| Crystal | Symmetry | System | Functional | Remark | Result |
|---|---|---|---|---|---|
| half-Heusler ScRhTe | - | elements: metals | DFT (r2SCAN) | another defect is cheaper | minimum anti-site pair energy 5.46 eV |
| trigonal In2SbS2 | P-3m1, trigonal | - | r²SCAN+rVV10 | - | density 4.85 g/cm³; formation energy ΔEcp relative to the most competing phases 47 meV/atom; cohesion energy 3.38 eV/atom |
| TlErTe2 | R-3m | - | hybrid DFT (HSE06) | 4f levels left out | calculated E_gap 0.96 eV |
| orthorhombic TaO(AsO4) | Cmc2_1, orthorhombic | - | hybrid DFT (HSE06) | - | net magnetic moment μ 0.00 Bohr magnetons per atom |
| hexagonal CsPt2Cd3 | P6/mmm, hexagonal | - | DFT (r2SCAN) | - | density 9.36 g/cm³; cohesion energy 2.83 eV/atom; total density of states (TDOS) at EF 0.32 per eV per atom |
| tetragonal Y4ZrSi3 | I4/mcm, tetragonal | - | DFT (r2SCAN) | - | density 4.68 g/cm³; formation energy ΔEcp relative to the most competing phases 73 meV/atom; cohesion energy 5.25 eV/atom; total density of states (TDOS) at EF 0.64 per eV per atom |
| triclinic K5Tl(CN2)3 | P1, triclinic | (10-2) slab | DFT (r2SCAN) | - | E_surf 0.23 J/m² |
| hexagonal Zr2VAl3 | P6_3/mmc, hexagonal | - | DFT (r2SCAN) | - | site magnetic moment (max.) 2.17 μ_B; magnetisation μ0M 0.22 T; abs((N_↑ − N_↓)/(N_↑ + N_↓)) at EF 53 %; FM stabilisation energy against the most favourable competing order 185 meV per magnetic atom |
| rhombohedral Cs2SnGeBr6 | R3, rhombohedral | (01-12) slab | r²SCAN+rVV10 | - | E_surf 0.21 J/m² |
| rhombohedral Ac3AsSe3 | R3c, rhombohedral | - | hybrid DFT (HSE06) | - | calculated minimum direct energy gap 1.78 eV; calculated fundamental gap including spin–orbit effects 1.64 eV |
| orthorhombic HgF2·H2O | Pnma, orthorhombic | - | an optimally tuned hybrid (PBE-based, with a spin-orbit correction) | - | calculated energy difference ΔEg between the smallest direct and fundamental band gaps using the optimally tuned (OT) hybrid 0.10 eV |
| cubic Sr2HfSiO6 | Fm-3m, cubic | - | DD-RSH-CAM with spin-orbit coupling | - | calculated E_gap 7.34 eV |